First-principles data

We ran r2SCAN on monoclinic Cr₃Tl₂S₆ (C2/m) and found that its partial DOS of Tl 6s states at E_F per eV and Tl atom is 0.082, its partial DOS of Tl 6p states at E_F per eV and Tl atom is 0.010, its partial DOS of Cr 3d states at E_F per eV and Cr atom is 0.13 and its partial DOS of S 3p states at E_F per eV and S atom is 0.16.

When Gd4IrIn (F-43m) is calculated with r2SCAN, the partial DOS of Gd 5d states at E_F per eV and Gd atom is 0.70, the partial DOS of Gd 4f states at E_F per eV and Gd atom is 0.035, the partial DOS of Ir 5d states at E_F per eV and Ir atom is 0.20, the partial DOS of In 5s states at E_F per eV and In atom is 0.027 and the partial DOS of In 5p states at E_F per eV and In atom is 0.59.

We ran r2SCAN on orthorhombic Ag₇Mg₂ (Cmcm) and found that its partial DOS of Ag 4d states at E_F per eV and Ag atom is 0.030.

When cubic Al₁₂Ti (Im-3) is calculated with r2SCAN, the partial DOS of Ti 3d states at E_F per eV and Ti atom is 2.51 and the partial DOS of Al 3p states at E_F per eV and Al atom is 0.37.

When orthorhombic BiBaP (Cmcm) is calculated with r²SCAN+rVV10, the partial DOS of Ba 5d states at E_F per eV and Ba atom is 0.27, the partial DOS of Bi 6s states at E_F per eV and Bi atom is 0.034, the partial DOS of Bi 6p states at E_F per eV and Bi atom is 0.52 and the partial DOS of P 3p states at E_F per eV and P atom is 0.33.

We ran r2SCAN on rhombohedral Ni₆CuS₈ (R-3) and found that its partial DOS of Cu 3d states at E_F per eV and Cu atom is 0.081, its partial DOS of Ni 3d states at E_F per eV and Ni atom is 0.36 and its partial DOS of S 3p states at E_F per eV and S atom is 0.26.

We ran r2SCAN on cubic BiFe₆Sc₁₂ (Im-3) and found that its partial DOS of Sc 3d states at E_F per eV and Sc atom is 0.85, its partial DOS of Fe 3d states at E_F per eV and Fe atom is 0.77, its partial DOS of Bi 6s states at E_F per eV and Bi atom is 0.010 and its partial DOS of Bi 6p states at E_F per eV and Bi atom is 0.11.

We ran r2SCAN on orthorhombic Ga₂MnZr₈ (Immm) and found that its partial DOS of Zr 4d states at E_F per eV and Zr atom is 0.73, its partial DOS of Mn 3d states at E_F per eV and Mn atom is 0.65, its partial DOS of Ga 4s states at E_F per eV and Ga atom is 0.022 and its partial DOS of Ga 4p states at E_F per eV and Ga atom is 0.22.